First-principles data

DFT (r2SCAN) run on am-InGaZnO4, O atom (bonded to 1 In, 1 Ga and 1 Zn; 2.67 Å from the defect) at an O vacancy holding two H (charge 0; as two H on metals; the missing O was bonded to 3 In and 1 Ga; nearest metals Ga at 1.7 Å, In at 2.1 Å, In at 2.3 Å, In at 2.6 Å and Zn at 3.4 Å) (remark: such values missed their lab check; a learned potential made the glass; the sign means little, as η is near 1) finished: ¹⁷O quadrupole coupling constant (C_Q) = 5.29 MHz, quadrupolar asymmetry parameter η_Q = 0.90